Computed values

The band of the bend of OH bonded to Hf and O (mixed with the torsion of OH bonded to Si; bend of OH bonded to Hf and Si; the lower in wavenumber of 2 such; 2 modes per cell) at the reacting site after the step O-HfCl3* + H2O2 → O-HfCl2(OOH)* + HCl (earlier: HfCl4 binds at O-H and loses Cl as HCl) on low-cristobalite SiO₂(101) (single-silanol coverage: 4.9 nm⁻²) (A_cell = 1.6 nm²) was studied in HSE06-D3(BJ) (remark: not checked against measurements; the product may have lower forms; less sure, as it couples to atoms that were held), where its IR intensity per cell with the field normal to the surface equals 8.1 km/mol.